First-principles data

Sc4BiS2 in #62 / r2SCAN (remark: the magnetic order is undecided) / largest local moment 0.09 μ_B / magnetization 0.04 T / unsigned degree of spin polarisation at EF 21 %
Co12Pt17 in #217 / r2SCAN / largest local moment 2.23 μ_B / magnetization 0.93 T / unsigned degree of spin polarisation at EF 55 % / energy change from FM to the most stable non-FM ordering 50 meV per magnetic atom
Nd2Mn4Ir13 in #160 / r2SCAN (remark: 4f moments left out) / largest local moment 3.94 μ_B / magnetization 0.12 T / unsigned degree of spin polarisation at EF 9 % / energy change from FM to the most stable non-FM ordering -35 meV per magnetic atom
SrNi3Sb2 in #12 / r2SCAN (remark: the magnetic order is undecided) / largest local moment 0.39 μ_B / magnetization 0.00 T / unsigned degree of spin polarisation at EF 0.00 % / energy change from FM to the most stable non-FM ordering -2 meV per magnetic atom
Hf15RuO32 in #1 / r2SCAN (remark: the magnetic order is undecided) / largest local moment 1.12 μ_B / magnetization 0.04 T / energy change from FM to the most stable non-FM ordering 0.0 meV per magnetic atom
SrCoGe2O6 in C2/c / r2SCAN+U / largest local moment 2.64 μ_B / magnetization 0.00 T / energy change from FM to the most stable non-FM ordering -3 meV per magnetic atom
Ti5Pd in #65 / r2SCAN / largest local moment 0.61 μ_B / magnetization 0.00 T / unsigned degree of spin polarisation at EF 0.00 % / energy change from FM to the most stable non-FM ordering -24 meV per magnetic atom
Mn2Ge3O8 in #12 / r2SCAN / largest local moment 4.14 μ_B / magnetization 0.00 T / energy change from FM to the most stable non-FM ordering -5 meV per magnetic atom
Yb2Fe3O7 in #194 / r2SCAN / largest local moment 3.71 μ_B / magnetization 0.00 T / unsigned degree of spin polarisation at EF 0.00 % / energy change from FM to the most stable non-FM ordering -62 meV per magnetic atom
HfVO4 in #13 / HSEsol / largest local moment 0.75 μ_B / magnetization 0.00 T / energy change from FM to the most stable non-FM ordering -1 meV per magnetic atom
MgIrO4 in P21/c / HSE06 / largest local moment 0.98 μ_B / magnetization 0.00 T
FeIrO4 in #109 / HSE06 / largest local moment 3.96 μ_B / magnetization 0.00 T
Ba6NpO8 in #225 / r2SCAN (remark: the magnetic order is undecided) / largest local moment 2.58 μ_B / magnetization 0.00 T
Ni2CoSe4 in C2/m / r2SCAN / largest local moment 1.05 μ_B / magnetization 0.00 T / unsigned degree of spin polarisation at EF 0.00 %
SnVO4 in #65 / r2SCAN+U+rVV10 / largest local moment 0.83 μ_B / magnetization 0.18 T / energy change from FM to the most stable non-FM ordering 1 meV per magnetic atom
La4Bi2Te in I4/mmm / r2SCAN (remark: the magnetic order is undecided) / largest local moment 0.16 μ_B / magnetization 0.01 T / unsigned degree of spin polarisation at EF 8 % / energy change from FM to the most stable non-FM ordering 1 meV per magnetic atom